First-principles data

pristine RuAl(110), surface Ru atom (bonded to H, 6 Al and 4 Ru; 0.1 Å above the adsorbate-free surface's top heavy atom; one of 2 alike) beside adsorbed atomic H, adsorption density 1.00 nm⁻² by r²SCAN ΔSCF on r²SCAN+rVV10 geometries (remark: its lab check passed, but had no case like this; its calibration, in a metal, may not carry over) → Ru 3d5/2 binding energy (referenced to the Fermi level, calibrated to one measured line) 278.63 eV
clean Ru(0001) surface, surface Ru atom (bonded to H and 9 Ru; level with the adsorbate-free surface's top heavy atom; one of 2 alike) beside the adsorbed product of the step BH3 → BH2* + H*, adsorption density 0.99 nm⁻² by r²SCAN ΔSCF on r²SCAN+rVV10 geometries (remark: its lab check passed, but had no case like this; the product may have lower forms) → Ru 3d5/2 binding energy (referenced to the Fermi level, calibrated to one measured line) 279.70 eV, Ru 3d5/2 CLS relative to the substrate component -0.29 eV, Ru 3d5/2 CLS in the initial-state approximation, relative to the substrate peak -0.23 eV, relaxation contribution to the Ru 3d5/2 chemical shift with respect to the substrate peak -0.06 eV